{"formula": "SrAl4O7", "sg": "C2/c, No. 15", "case": "+1% [010] uniaxial strain", "xc": "GGA-PBEsol", "calculated band gap [eV]": 3.76, "experiment": "SrAl4O7 (C2/c): optical gap = 5.11 eV (powder, doped with 15% Dy3+, combustion synthesis, UV absorption)"}
{"formula": "Ba2CaTe3", "sg": "P-3m1, No. 164", "xc": "SCAN+rVV10", "calculated smallest direct gap [eV]": 2.392}
{"formula": "CaPtGe", "sg": "P6_3/mmc, No. 194", "xc": "r2SCAN+SOC", "formation energy [eV atom⁻¹]": -0.91}
{"formula": "ZrCuAl5", "sg": "P4/mmm, No. 123", "xc": "PET-OMAD-S (machine-learned potential)", "G_Hill [GPa]": 45.39, "Hill-averaged Young's modulus [GPa]": 117.7, "C11 [GPa]": 163.5, "C12 [GPa]": 42.68, "C13 [GPa]": 78.80, "C33 [GPa]": 141.2}
{"formula": "BaRa2PbF8", "sg": "P4/mmm, No. 123", "xc": "PBE0-1/3+SOC", "K_0 [GPa]": 60}
{"formula": "Ga7NAs6", "sg": "R3m, No. 160", "xc": "r2SCAN+SOC", "remark": "doubtful: it includes the strain energy of another functional's geometry", "formation energy [eV atom⁻¹]": -0.33}
{"formula": "KRbAg2O4", "sg": "Amm2, No. 38", "case": "P = 2.5 GPa", "xc": "AM05", "calculated band gap [eV]": 0.80}
{"formula": "NbSiAs", "sg": "P4/nmm, No. 129", "case": "under biaxial strain of -3% in the (110) plane", "xc": "HSE", "density of states within about 0.2 eV of the Fermi energy [states/eV per atom]": 0.163, "energy difference ΔE with respect to the unstrained lattice [meV per atom]": 42.40, "average in-plane normal stress (+ tensile, − compressive) [GPa]": -15.17}